Task: estimate the r2SCAN+rVV10 result for an unsupported 8-cation-layer (011) slab cleaved from ferroelectric o-HfO2 (Pca21) (polar axis c, with 1 HCl taken up on each face per 37 Å² cell) (remark: not checked against measurements; it may have no barrier to the lower form; only metastable).
Answer: effective coordination number in cation layer 1, counted from the positively polarized surface 5.8, effective coordination number in cation layer 2, counted from the positively polarized surface 6.9, effective coordination number in cation layer 3, counted from the positively polarized surface 6.4, effective coordination number in cation layer 4, counted from the positively polarized surface 6.5, effective coordination number in cation layer 5, counted from the positively polarized surface 6.4 and effective coordination number in cation layer 6, counted from the positively polarized surface 6.6